formula & case & theory & number of surviving Se vacancies & number of surviving W vacancies & residual misplaced atom count (interstitial, shifted or anti-site) & N_repl (same-species replacements) & final PKA distance d_final from its starting site [angstrom] \\
\hline
WSe2 & recoiling Se atom, 2H polytype, bonded to 3 W, 168-atom cell at 0 K, at r2SCAN+rVV10's lattice, kicked about 3° off [11-20], 47° from pointing at a bonded neighbour, on a line that passes 0.2 Å from the Se atom 3.3 Å ahead, one trajectory after a recoil of 29.7 eV & r2SCAN molecular dynamics & 1 & 0.00 & 1 & 2 & 3.2 \\